Simulation summary

[DFT-r2SCAN] Pt2Au2Cu3(010) slab in P-1, No. 2, 10.7 Å film: DOS within ~0.2 eV of E_F = 0.400 states/eV per atom
[DFT-HSE06] Ba2SrS3, (100) film, about 11 Å thick ({110} on the underlying cubic axes), with Pb for the outermost Ba: ionization potential = 5.1 eV